1. α-Ga2O3 (R-3c), Ni on Ga's site, charge -1, 2 unpaired electrons: DFT-r2SCAN d_Ni–O (3 nearest O) 2.01 angstrom, Ni–O bond-stretching force constant (3 nearest O neighbours) 4.6 eV/Å², distance from Ni to each of its 4th through 6th closest O neighbors 2.11 angstrom, radial spring constant between nickel and the 4th to 6th closest oxygen atoms 2.2 eV/Å²